DFT results

In experiments on Li4SiO4 (P21/m), the Young's modulus is 138 GPa (ceramic) and the Poisson's ratio is 0.24 (polycrystal, 293 K, 10% porosity). Li₄SiO₄ (space group Cmcm) was studied in MACE-MPA-0 (machine-learned potential), where its arithmetic mean of the Voigt and Reuss shear moduli equals 53.91 GPa, its Young's modulus (Voigt–Reuss–Hill average) equals 134.4 GPa, its VRH Poisson's ratio equals 0.247, its aggregate compressional wave velocity VP equals 8.286 km/s, its shear sound speed (polycrystalline) equals 4.805 km/s and its elastic Debye temperature θD equals 750.4 K.